OSG (SiCOH) with one methyl group per three Si atoms (modeled as Si30C10O55H30), reaction Si-O + H2S → Si-SH + H-O of one molecule with one Si-O bond, at one 1.62 Å bond picked for a low transition state, with the attacked Si bonded to 4 O, and the leaving O to 2 Si at an angle of 122° to the bond
functional: r2SCAN+rVV10
remark: this method missed its lab check on reaction energies; the glass is a bond-switching model
Gibbs free energy of reaction at 25 °C with each gas at 1 bar: 1.06 eV
Gibbs free energy of reaction at 400 °C with each gas at 1 bar: 1.64 eV
Gibbs free energy of reaction at 900 °C with each gas at 1 bar: 2.36 eV

Si22C22O33H66 model of organosilicate glass (SiCOH) with a methyl-to-silicon ratio of 1, reaction Si-O + CH3OH → Si-OCH3 + H-O of one molecule with one Si-O bond, at one 1.62 Å bond picked as typical, with the attacked Si bonded to 3 O and 1 C, and the leaving O to 2 Si at an angle of 132° to the bond
functional: r2SCAN+rVV10
remark: this method missed its lab check on reaction energies; the glass is a bond-switching model
Gibbs free energy of reaction at 25 °C with each gas at 1 bar: 0.82 eV
Gibbs free energy of reaction at 400 °C with each gas at 1 bar: 1.48 eV
Gibbs free energy of reaction at 900 °C with each gas at 1 bar: 2.29 eV

hydrogen-free silicon oxycarbide glass with 9 atomic percent carbon (simulated as Si42C10O64), reaction Si-O + CH3OH → Si-OCH3 + H-O of one molecule with one Si-O bond, at one 1.68 Å bond picked for a low product, with the attacked Si bonded to 3 O and 1 C, and the leaving O to 2 Si at an angle of 125° to the bond
functional: r2SCAN+rVV10
remark: this method missed its lab check on reaction energies; the glass is a bond-switching model
Gibbs free energy of reaction at 25 °C with each gas at 1 bar: -1.21 eV
Gibbs free energy of reaction at 400 °C with each gas at 1 bar: -0.57 eV
Gibbs free energy of reaction at 900 °C with each gas at 1 bar: 0.24 eV

amorphous LaAlO3, reaction Al-O + HCl → Al-Cl + H-O of one molecule with one Al-O bond, at one 1.79 Å bond picked as typical, with the attacked Al bonded to 4 O, and the leaving O to 2 Al and 1 La at angles of 93° and 126° to the bond
functional: r2SCAN+rVV10
remark: this method missed its lab check on reaction energies; a learned potential made the glass; other bonds change too; the search is unsure in glasses with a metal; the molecule falls apart with no barrier; the attacked bond doesn't fully break
Gibbs free energy of reaction at 25 °C with each gas at 1 bar: 1.41 eV
Gibbs free energy of reaction at 400 °C with each gas at 1 bar: 2.02 eV
Gibbs free energy of reaction at 900 °C with each gas at 1 bar: 2.80 eV